Computed values

Task: estimate the BEEF-vdW result for neutral Te_{Zn} (site 4 of 6) in trigonal Zn₆S₃Se₂Te in No. 156 (pure-element reservoirs, 36-atom supercell) (remark: doubtful: it includes the strain energy of another functional's geometry).
Answer: formation energy 3.8 eV